Computed values

r²SCAN on r²SCAN+rVV10 geometries predicts that a surface Mo atom (bonded to 10 Mo, and to F and S of the adsorbate; level with the adsorbate-free surface's top heavy atom; one of 3 alike) beside reacted SF4 (split into S (on Mo) and 4 × F (on Mo)) on bare Mo(110) surface (adsorption density 0.89 nm⁻²) (remark: other products may be lower) has an atoms-in-molecules (AIM) charge on Mo in the ground state of 0.37 e, a Bader charge on core-ionised Mo, counting the hole's positive charge of -0.06 e and an initial-state Mo 3d5/2 CLS range over like atoms (max − min) of 0.12 eV.